Computed values

* α-BeSO4, start: r²SCAN: GW (G0W0@r2SCAN) computed band gap 11.08 eV
* Cd2 Mg1 S3 [Cmc21], (110) surface plane: r²SCAN E_surf 0.49 J/m²
* Ag1 Hf4 Pd1 [P4/mmm]: r²SCAN B0 131 GPa
* Hf3SnC2 [P63/mmc], (0001) surface: r²SCAN E_surf 1.93 J/m²
* KZn4P3 [R-3m]: HSE computed band gap 1.20 eV
* DyCuGa [C2/m]: r²SCAN calculated density 8.77 g/cm3, E_hull (compound itself excluded from the hull) 26 meV per atom, total density of states (TDOS) at EF 0.47 per eV per atom
* Ta2 Te1 [P4/nmm]: LDA shear modulus μ 30 GPa, modulus of elasticity 80 GPa
* Ba6 F34 Mg11 [P-1]: HSE computed band gap 9.04 eV
* Cu2ZnAlF7 [Imma]: r²SCAN calculated density 4.58 g/cm3, E_hull (compound itself excluded from the hull) 189 meV per atom, E_coh 4.13 eV atom⁻¹
* ScNi2Al [Fm-3m], (110) surface, no spin: r²SCAN E_surf 1.62 J/m²
* Cu2CdSiS4 [Pmn21]: HSE06 with spin-orbit coupling where it matters, averaged at 300 K, over all directions avg. mh* at the HSE06 level 1.04 m_0
* Ge10 Ir4 Sc5 [P4/mbm]: r²SCAN calculated density 8.48 g/cm3, E_hull (compound itself excluded from the hull) 28 meV per atom, E_coh 5.32 eV atom⁻¹, total density of states (TDOS) at EF 0.37 per eV per atom